First-principles data

According to HSE03, a LaCr₂P₂(101) slab (space group I4/mmm) (7.1 Å thin film) has a magnetic moment per atom of 1.27 μB/atom.